{"formula": "a-InGaZnO4 model prepared by cooling at 270 K/ps", "case": "Ga atom (bonded to 4 O; 3.34 Å from the defect) at an O vacancy holding one H (charge -1; as H on metal; the missing O was bonded to 2 In and 1 Zn; nearest metals In at 1.9 Å, In at 2.0 Å, In at 2.6 Å, Ga at 3.2 Å and Ga at 3.3 Å)", "xc": "LAK on r²SCAN geometries", "remark": "such values missed their lab check; a learned potential made the glass; metals trap two of the electrons, and in HSE06 such forms are almost never as stable as charge +1; includes a lasting rearrangement of the glass", "⁷¹Ga quadrupole coupling C_Q (eQV_zz/h) [MHz]": 21.6}
{"formula": "In-Ga-Zn oxide (amorphous, 2:1:1 metal atomic ratio)", "case": "Ga atom (bonded to 4 O at 1.80 to 1.93 Å) (the lower in coupling of 2 such), pristine, quenched model 5", "xc": "DFT-r2SCAN", "remark": "such values missed their lab check; a learned potential made the glass", "⁷¹Ga quadrupole coupling C_Q (eQV_zz/h) [MHz]": -18.3, "electric-field-gradient (EFG) asymmetry η": 0.40}